Calculations on a Ga dangling bond (backed by three As) with added OH near the interface of Al2O3 on In0.5Ga0.5As(110) (interface 1 (upper (110) face of In₀.₅Ga₀.₅As under Al₂O₃), 1.1 Å into In₀.₅Ga₀.₅As) with r2SCAN meta-GGA (remark: one site in one model; the passivant also bonds to other atoms; this method missed its lab check) yield a O-H bond length (charge state 0) of 0.969 Å, a harmonic O-H stretch wavenumber (charge state 0) of 3646 cm-1, an anharmonic O-H stretch wavenumber (charge state 0) of 3425 cm-1, a harmonic O-D stretch wavenumber (charge state 0) of 2654 cm-1 and an anharmonic O-D stretch wavenumber (charge state 0) of 2538 cm-1.